PBEsol (partly with r2SCAN force constants) + T-matrix and Boltzmann transport gives C-site Pt (Pt_{C}) in 3C-SiC in F-43m (defect charge +2, conc. 1E20 cm-3, temp. 300 K, relaxation-time approx., w/o free-carrier scattering) (remark: the same calculation in r2SCAN missed its lab check on dopants that give free carriers; the defect's scattering is probably a little low; from a small supercell, whose images affect the defect strongly) a phonon frequency (below which 50% of the heat is carried) of 5.7 THz and a phonon mean free path (below which 50% of the heat is carried) of 150 nm.